Calculated properties

## 3C-SiC (F-43m), W on C's site, charge +4, W relaxed off the site, like an interstitial beside a vacancy
PBEsol (partly with r2SCAN force constants) + T-matrix results
remark: not checked against measurements; the defect's scattering is probably a little low; a charged defect's resonance can depend on the cell's size
first (lowest) phonon-scattering resonance frequency, from phase shifts, whether sharp or broad: 2.6 THz

## ZnInGaO4 (indium gallium zinc oxide) (R3m), interstitial H (H_i), ordered model, charge +1
HSE06 (partly with r2SCAN force constants) + T-matrix results
remark: not checked against measurements; the defect's scattering is probably a little low; a charged defect's resonance can depend on the cell's size; the real, disordered material conducts heat much less well; rough, as an atom is too loosely held to be harmonic
first (lowest) phonon-scattering resonance frequency, from phase shifts, whether sharp or broad: 2.5 THz

## C (carbon) (Fd-3m), substitutional Re dopant (Re_C), charge -1
r2SCAN + T-matrix results
remark: not checked against measurements
first (lowest) phonon-scattering resonance frequency, from phase shifts, whether sharp or broad: 5.0 THz